DFT results

PBEsol ΔSCF on r2SCAN+rVV10 geometries gives a surface Hf atom (bonded to 5 F and O, and to O of the adsorbate; 0.8 Å below the adsorbate-free surface's top heavy atom) beside intact adsorbed acetylacetone (enol) on surface-fluorinated (-111)-oriented monoclinic HfO2 (fluorine areal density 18.3 nm⁻²) (at a coverage of 0.76/nm²) (remark: its lab check passed, but had no case like this; the surface is metastable, as it has a lower form; its calibration, in a metal, may not carry over; a bond of the surface opens; less sure for a transition metal in a compound) a Hf 4f7/2 core ionization energy (relative to the vacuum level of the surface with no adsorbate, calibrated using one experimental peak) of 25.05 eV.